compound & space group & system & method & remark & Marcus barrier for valence-band hole capture by the -2 charge state [eV] \\
\hline
monoclinic GaInO$_{4}$Zn & #10 & interstitial oxygen, ordered cations, spin moment of 1 μB in the -1 charge state and 0 μB in the -2 charge state & DD-r²SCAN & one charge is never the lowest (negative U); other motions may carry the capture; such barriers missed their lab check, and real ones can be far lower & 0.23 \\